Al2Ga2As3Sb (Amm2, No. 38) was studied in DFT-PBEsol, where its ΔHf equals -0.28 eV atom⁻¹.